- ScPb3 (Pm-3m): r2SCAN formation energy -0.17 eV per atom
- MgCoPt6O12 (Pmmm): r2SCAN+U shear modulus 80 GPa, Young's modulus 213 GPa
- Hf3Sn (Cmcm): r2SCAN magnetic moment 0.00 μB per atom
- Ca7SiN6 (100) (Pbcn): r2SCAN surface energy 1.17 J/m²